{"compound": "AlI3 adsorbate on the CoAl(110) slab with mixed Al–Co termination and a pre-existing adlayer of 3.3 CH2CHCH2 units per nm²", "system": "0.91 nm² cell", "method": "rev-vdW-DF2", "d(Al_ads–Co_surf), shortest [angstrom]": 2.34, "shortest Al(adsorbate)–Al(surface) bond length [angstrom]": 3.11, "d(I_ads–Co_surf), shortest [angstrom]": 2.64, "maximum Al–I bond distance in the adsorbate [angstrom]": 2.75}